First-principles data

r2SCAN predicts that Al2Fe3B2 in Cmmm has a magnetic moment per atom of 0.33 μ_B/atom.

HISS predicts that the (11-20) surface of CuCo3 in R-3m (3.7 Å thick layer) (remark: doubtful: the cells may be in different spin or electronic states, so their differences needn't come from the stated change) has a magnetic moment per atom of 1.52 μ_B/atom.

HSE06 gives Al2Cu8Pt3Co in Pm a magnetic moment per atom of 0.18 μ_B/atom.

HSE06 predicts that the (110) surface of Ta2Mn2O7 in C2/m (10.5 Å thick layer) (remark: not the ground state) has a magnetic moment per atom of 0.91 μ_B/atom.

r2SCAN gives the (100) surface of Pd3Pt4Fe2 in C2/m (8.2 Å thick layer) a magnetic moment per atom of 1.02 μ_B/atom.

HISS predicts that the (100) surface of NbNiO4 in I41md (9.8 Å thick layer) has a magnetic moment per atom of 0.17 μ_B/atom.

HSE06 gives Y2MnSe2S2 in Imma a magnetic moment per atom of 0.71 μ_B/atom.

PBEsol predicts that the (100) surface of Fe4Pt2Pd2Ni in C2/m (10.7 Å film) has a magnetic moment per atom of 1.53 μ_B/atom.

HSE06 gives the (100) surface of CuCa2F8 in C2/m (4.4 Å thick layer) a magnetic moment per atom of 0.09 μ_B/atom.

PBEsol predicts that FeCo4Pd6Cu in Pmm2 has a magnetic moment per atom of 1.05 μ_B/atom.

PBEsol predicts that the (10-10) surface of Ga3NiCo2 in P-3m1 (3.5 Å thick layer) has a magnetic moment per atom of 0.29 μ_B/atom.

LDA predicts that a (110)-cut slab of Ir4Cr (~8 Å slab cut parallel to {210} of the cubic parent structure, with Ni occupying the outermost Ir sites) has a magnetic moment per atom of 0.02 μ_B/atom.

rVV10 predicts that CoMnSe2 in P-4m2 (remark: doubtful) has a magnetic moment per atom of 0.37 μ_B/atom.

r2SCAN predicts that M'-dysprosium tantalate (remark: not the ground state) has a magnetic moment per atom of 0.83 μ_B/atom.

r2SCAN gives Sn3V2S10 in C2/m a magnetic moment per atom of 0.13 μ_B/atom.

PBEsol predicts that a (10-10)-cut slab of Hf6Sb2As (about 13 Å thick, orientation given in the ordered crystal's axes, with titanium in place of the outermost hafnium) has a magnetic moment per atom of 0.01 μ_B/atom.

PBEsol+SOC predicts that Ir2MnHf in Fm-3m has a magnetic moment per atom of 1.21 μ_B/atom.

TM gives IrNdP in I41md a magnetic moment per atom of 1.05 μ_B/atom.

r2SCAN+rVV10 gives the (110) surface of Co2Ti3 in P4/mmm (4.2 Å thick layer) (remark: doubtful) a magnetic moment per atom of 0.07 μ_B/atom.

optB88-vdW predicts that Pt2Ni3 in I4/mmm has a magnetic moment per atom of 0.45 μ_B/atom.

r2SCAN predicts that FeScC2 in P4/nmm has a magnetic moment per atom of 0.46 μ_B/atom.

PBEsol predicts that a (100) film of MoCo2Pt (about 7 Å thick) has a magnetic moment per atom of 0.42 μ_B/atom.

r2SCAN+D3(BJ) predicts that TiNb2HfO8 in Cmm2 has a magnetic moment per atom of 0.17 μ_B/atom.

HSE06 predicts that the (100) surface of dicobalt germanide (Co2Ge) in Pnma (4.9 Å thick layer) has a magnetic moment per atom of 1.15 μ_B/atom.

PBEsol gives In4IrSc5 in P4/mmm a magnetic moment per atom of 0.04 μ_B/atom.

r2SCAN predicts that the (10-10) surface of Ti6CoSe2 in P-62m (17.8 Å film) has a magnetic moment per atom of 0.14 μ_B/atom.

rVV10 gives a two-dimensional crystal of OsKOBr4 in C2/m (thickness 1 layer) (remark: doubtful) a magnetic moment per atom of 0.00 μ_B/atom.

PBEsol predicts that a (100)-cut slab of PtCo2Rh (slab thickness of about 7 Å) has a magnetic moment per atom of 1.21 μ_B/atom.

r2SCAN gives the (11-20) surface of FeCo5Pd2 in P3m1 (5.1 Å film) a magnetic moment per atom of 1.68 μ_B/atom.

HISS gives a (11-20)-cut slab of MoScC2 (about 8 Å thick, orientation given in the ordered crystal's axes, with yttrium in place of the outermost scandium) a magnetic moment per atom of 0.15 μ_B/atom.

HSE06 predicts that the (100) surface of KFeAgF6 in C2 (11.8 Å film) has a magnetic moment per atom of 0.44 μ_B/atom.

r2SCAN gives the (100) surface of CoCeGe3 in I4mm (6.4 Å thick layer) (remark: doubtful: the cell isn't fully relaxed) a magnetic moment per atom of 0.13 μ_B/atom.